{"compound": "orthorhombic LuSi", "space_group": "Cmcm, #63", "system": "(010) top surface, current along [001], single crystal with fully diffuse surfaces", "method": "r²SCAN + a Boltzmann size-effect model", "remark": "not checked against measurements; its bulk resistivity comes from a calculation that missed its lab check", "295 K resistivity of a square nanowire, 5 nm × 5 nm cross-section [μΩ-cm]": 16.9, "295 K resistivity of a square nanowire, 10 nm × 10 nm cross-section [μΩ-cm]": 13.1, "295 K resistivity of a square nanowire, 20 nm × 20 nm cross-section [μΩ-cm]": 11.1}
{"compound": "bare W(100) surface", "system": "one impact of a neutral 8 eV He atom, incident along the normal, on a line that passes 0.93 Å from W at the top and 1.44 Å from W 1.5 Å below the top, slab at 0 K, depths below the host's highest atom, negative above it", "method": "r²SCAN molecular dynamics", "remark": "one trajectory, not a mean", "depth z of the projectile 19.6 fs into the simulation [Å]": -0.64, "depth z of the projectile 23.6 fs into the simulation [Å]": -0.63, "depth z of the projectile 32 fs into the simulation [Å]": -1.17, "depth z of the projectile 39.1 fs into the simulation [Å]": -1.97, "depth z of the projectile 42.5 fs into the simulation [Å]": -2.39, "depth z of the projectile 49.4 fs into the simulation [Å]": -3.24}
{"compound": "fluorinated anatase TiO2(101), with 5.2 terminal F and 5.2 bridging F per nm²", "system": "etch step *TiF2 + HF(g) → *TiF2-F + H (on 1 F) (HF splitting its H-F bond), 1.16 nm² cell", "method": "HSE06-D3(BJ)//r²SCAN+rVV10", "remark": "not checked against measurements; other bonds change too; the product isn't quite the equation's", "ΔE (separated reactants → product) [eV]": -0.16}
{"compound": "C substituting for Si at the Σ5 (310)[001] symmetric tilt grain boundary in fluorite NiSi2", "system": "most stable site, one solute atom per 0.92 nm²", "method": "r2SCAN", "shortest C–Si interatomic distance involving the solute [Å]": 2.00, "shortest C–Ni interatomic distance involving the solute [Å]": 2.18, "Bader charge of the C solute [e]": -2.34, "Voronoi polyhedral volume of the C solute atom [Å3]": 12.0}